PBEsol on HSE06 geometries predicts that the Se_O defect in baddeleyite (zirconia) (charge state +3, total spin 1/2, O site with CN = 3 (avg. O–Zr 2.09 Å), point group ≈ C1) (remark: this charge is never the stable one) has a summed spin population Σρ(O) of 0.48 electrons, a summed spin population Σρ(Se) of 0.43 electrons and a summed spin population Σρ(Zr) of 0.09 electrons.

hybrid DFT (HSE06) predicts that the Mo_Sn defect in rutile tin dioxide (P4₂/mnm, no. 136) (charge +1, spin 1/2, about D2h symmetry, nucleus: O with 1 Mo at 1.99 Å and 2 Sn at 2.10 to 2.11 Å, 1.99 Å from the atom with the most spin, mean of 4 alike) has a ¹⁷O hyperfine coupling (Axx + Ayy + Azz)/3 of 3.25 MHz, an electron–nuclear dipolar coupling constant T for ¹⁷O (A∥ = A_iso + 2T) of -3.50 MHz, a ¹⁷O quadrupole coupling constant of 3.77 MHz, an EFG asymmetry parameter η of 0.21, a spin density integrated over the atom's Voronoi cell of 0.024 electrons and a s-projected spin magnetization within the atom's PAW sphere of -0.001 electrons.